At the HSE06-D3(BJ) on r2SCAN+rVV10 geometries level, a bilayer of α-In2Se3 (fourfold side down) on α-In2Se3 (fourfold side up) in AcBbA AbBcA stacking (under a vertical pressure of 4 GPa, sites lettered from the bottom, anions in capitals) (remark: not checked against measurements; a layer's own planes slip at some shifts, so it may keep its form only by symmetry; sensitive to the layer spacing, which this method didn't relax) shows an energy (enthalpy) relative to AcBbA BcCaB stacking of 412.87 meV per unit cell.